carbon in place of oxygen plus added hydrogen close to where amorphous Al2O3 meets the (001) surface of bixbyite-phase In2O3, distance from interface 1 into the amorphous Al2O3: 0.4 Å / HISS (remark: one site in one model; a metastable level in HSE06; the passivant doesn't stay bonded at the defect; a nearby site is lower; a lower state of another sort isn't counted; includes a wider rearrangement of the stack; an unsure charge correction; its depth differs with its charge; the same calculation in HSE06 missed its lab check) / ε(+7/+6) above EV of bixbyite In2O3: 2.47 eV